When neutral interstitial H (H_i) in NaSrLaF6 (space group P3) (27 atoms/cell) is calculated with PBEsol+D3(BJ), the M_tot per cell is 1 μB and the highest spin magnetic moment among all atomic sites is 0.825 μB.
We ran mBEEF on the neutral Ge vacancy (VGe) (site 1 of 3) in Y2Pt3CuGe4 (space group P-4m2) (30 atoms/cell) and found that its electronic density of states near the Fermi level (within about 0.4 eV) is 0.423 states/eV per atom.